First-principles data

Calculations on VTiGe4 (C2/m) with optB88-vdW yield a DOS within ~0.2 eV of EF of 0.591 states/eV per atom.